First-principles data

compound	system	functional	remark	result
sinoite (disilicon dinitride oxide)	Ti(Si), q = -2, S = 1, approximate C1 symmetry	DD-PBE0 on HSE06 geometries	this charge is never the stable one; the ground state is unsure	net spin on all the N atoms 0.19 electrons; net spin on all the O atoms 0.05 electrons; net spin on all the Si atoms 0.10 electrons; net spin on all the Ti atoms 1.66 electrons
beta-silicon nitride	Zr(Si), spin-1/2 center with charge -1, near-Cs symmetry	HSE06	-	net spin on all the N atoms 0.27 electrons; net spin on all the Si atoms 0.24 electrons; net spin on all the Zr atoms 0.49 electrons